Simulation summary

Calculations on monoclinic MgSeF in C2/m, monoclinic with GGA-PBEsol yield a lowest optical phonon at the zone centre (negative if imaginary) of 84.85 cm⁻¹.
Calculations on rhombohedral ordered ReSTe0.75Se0.25 in R3m, rhombohedral (+1% biaxial strain in the (0001) plane, other dimensions held) with PET-OMat-S (machine-learned potential) yield a lowest optical phonon at the zone centre (negative if imaginary) of 92.86 cm⁻¹.
Calculations on rhombohedral Fe3Cd2Si in R-3m, rhombohedral with GGA-PBEsol yield a lowest optical phonon at the zone centre (negative if imaginary) of 130.1 cm⁻¹.
With r²SCAN, we obtain for BaPb2Te3 in P-3m1 (on the lattice of BaSn2Te3) a lowest optical phonon at the zone centre (negative if imaginary) of 41.97 cm⁻¹.
Calculations on rhombohedral ordered In0.8Ga0.2As0.4Sb0.6 in R3m, rhombohedral with GGA-PBEsol yield a lowest optical phonon at the zone centre (negative if imaginary) of 25.81 cm⁻¹, a mean lattice thermal conductivity at 300 K of 8.799 W/(m K), a lattice thermal conductivity across the c axis at 300 K of 9.474 W/(m K) and a mean lattice thermal conductivity at 300 K with a single isotope of each element of 8.840 W/(m K).
With HSE, we obtain for tetragonal ordered InZr0.5Ti0.5 in P4mm, tetragonal a lowest optical phonon at the zone centre (negative if imaginary) of 35.88 cm⁻¹.
Calculations on CsCuF5 in Immm with PET-MAD-S 1.6 (machine-learned potential) yield a lowest optical phonon at the zone centre (negative if imaginary) of 56.31 cm⁻¹.
With r2SCAN+D4, we obtain for CsCl-type KH (+2.4% biaxial strain in the (001) plane, other dimensions held) a lowest optical phonon at the zone centre (negative if imaginary) of 402.5 cm⁻¹, a mean electronic relative permittivity of 2.873, a long-wavelength refractive index (mean over directions) of 1.695 and a birefringence (extraordinary less ordinary index) of -0.008. In the lab, unstrained KH (Fm-3m) shows a refractive index of 1.453 (at 589 nm, 298 K).